Within DFT (r2SCAN), RbNbS3 (Cmc21) is found to have an average volume per atom of 26.9 Å³/atom. Within HSE06+D3, MgGeTe2 (R-3m) is found to have an average volume per atom of 25.1 Å³/atom.